(CH₃)₃CNH₂ on Mo(110) with 10.7 preadsorbed CO per nm² (1.12 nm² of surface per periodic cell) was studied in rev-vdW-DF2, where its longest C–C bond in the adsorbed species equals 1.55 Å and its r(C–N) within the adsorbate equals 1.46 Å.
Within r²SCAN+rVV10, the removal of one surface atom as H2O(g) on hydroxylated, reconstructed tetragonal SrTiO₃(001) with a SrO termination, twofold Sr-bridging OH and lattice OH, after adsorbing 0.8 HCl per nm² (simulation cell with a 1.21 nm² cross-section parallel to the surface) (remark: not checked against measurements; a rebuilt layer, which a real surface needn't reach; an upper bound) is found to have a removal energy of the most easily removed site found, with surface species providing any ligands of 1.00 eV.
Within HSE06-D3(BJ)//r²SCAN+rVV10, the reaction Si* + F* + CH3SH(g) → Si(SCH3)* + HF(g) at a top Si atom (originally bonded to 3 N and 1 F) on (0001)-oriented β-Si₃N₄ with a mixed surface termination of F (6.0 per nm²) and NH (6.0 per nm²) (simulation cell with a 1.50 nm² cross-section parallel to the surface) (remark: not checked against measurements) is found to have a reaction energy for uptake of the ligand of 0.73 eV.
Within rev-vdW-DF2 with HSE06 band edges, interstitial Mo in Bi3SbTe6 (R-3m) (an ordered alloy, with the pure elements as reservoirs) (remark: a lower state may be missing; not checked against measurements) is found to have a formation energy with the Fermi level at midgap of 2.12 eV and an equilibrium charge state for a mid-gap Fermi level of 2 e.
Within TASK on r²SCAN geometries, InGaZnO4 (R3m) with B on 6.25% of the In sites (7.7×10²⁰ cm⁻³) (crystal with Ga and Zn in separate layers, periodic array of neutral dopants, at the undoped r2SCAN lattice, site symmetry 3m, no spin-orbit coupling) (remark: not checked against measurements; another form is close in energy, and other methods may prefer it) is found to have a no. of free carriers per dopant (host conduction or valence band) of 0.00.
Within DD-PBE0 on HSE06 geometries, an Y-on-Ge substitution (YGe) in rutile GeO₂ (P4₂/mnm) (charge +1, spin 1, about C2v symmetry, nucleus: Y with 8 O at 2.04 to 2.85 Å, part of the defect, 2.32 Å from the atom with the most spin) is found to have a local spin population from Voronoi analysis of -0.009 electrons.
Within harmonic transition-state theory on RPBE//rev-vdW-DF2, the reaction Rh(CH2CHCH2)3* → Rh(CH2CHCH2)2(CH2CHCH)* + H* on Rh(211) precovered with 11.2 H per nm² (1.78 nm² cell) (remark: only an estimate, as no saddle converged; may be too fast, as any rise to the separated fragments isn't counted; the reactant is unbound in this method, so this means little) is found to have a log10 of the forward rate constant in s⁻¹ at 200 °C of 9.3, a log10 of the forward rate constant in s⁻¹ at 300 °C of 10.0 and a log10 of the forward rate constant in s⁻¹ at 400 °C of 10.6.
Within r²SCAN on HSE06 geometries, a Zn-on-Si substitution (ZnSi) in 3C-SiC (F-43m) (3C polytype, q = +1, S = 3/2, ~Td) (remark: such values missed their lab check; not corrected for spin contamination; values under 150 MHz may be the supercell's) is found to have a ZFS parameter D (spin-spin only) of 0.00 MHz and a magnitude of the zero-field splitting parameter E (spin-spin contribution only) of 0.00 MHz.
An ordered monolayer of the alcohol C4H10O (R-OH → RO* + H*, R = butyl, H* on a surface anion) on bare (-111)-oriented monoclinic ZrO₂ surface (2.25 molecules per square nanometre, with 1 in the computational cell) was studied in r²SCAN+rVV10 on rev-vdW-DF2 geometries (remark: this kind of calculation missed its lab check; such changes were mostly too negative), where its ΔΦ (vacuum level shift, no band bending) equals -0.78 eV.
Within r2SCAN meta-GGA, TiO2 (I41/amd) (anatase structure, in shear on (011) along [100], other stresses relaxed) is found to have a small-strain shear modulus of 63 GPa.
Within HSE06 hybrid DFT, an Ag-on-Ba substitution (AgBa) in tetragonal BaTiO₃ (P4mm) (chemical potentials referenced to the elemental phases) (remark: the perfect host is probably unstable at 0 K; not checked against measurements) is found to have a formation energy with the Fermi level at midgap of 6.72 eV, an equilibrium charge state for a mid-gap Fermi level of -1 e, a formation energy at the VBM for charge state +1 of 6.58 eV and a formation energy at the VBM for charge state -1 of 8.39 eV.
Within HSE06 ΔSCF on r²SCAN geometries, the Ta-Si pair (TaHf–SiHf) in Hf1 O4 Zr1 (Pc) (polar orthorhombic phase, Hf and Zr in alternate (001) planes, charge +1, atom: Si with 4 O at 1.65 to 1.70 Å, part of the defect) (remark: such values missed their lab check; the frozen core may make Si's shifts 10 to 20% too large) is found to have a Si 2p binding energy minus that of silicon substituting for hafnium in charge state 0 of -0.05 eV.